RhPt₂Zn (Cmmm), -4.5% biaxial strain in the (001) plane
functional: rev-vdW-DF2
remark: without LO-TO splitting
maximum zone-center phonon frequency (no LO-TO splitting): 259 cm^-1

SnHfGe₂O₇ (C2)
functional: r2SCAN
harmonic mean of the directional hole effective masses: 1.966 m_e

RuAl2 (Fddd)
functional: PBEsol
incompressibility: 180 GPa

AgAl (Pmmn)
functional: LDA
calculated electronic band gap: 0.00 eV